Computed values

We ran TASK on a near-interface C dangling bond backed by three Si, SiO2 on the polar faces of 4H-SiC, model 4 (0.9 Å deep in 4H-SiC, interface 2, C-face (000-1) 4H-SiC/SiO2) (remark: one site in one model; one charge is only metastable; the same calculation in HSE06 failed its lab check) and found that its transition level above valence band of 4H-SiC (+1/0) is -0.38 eV.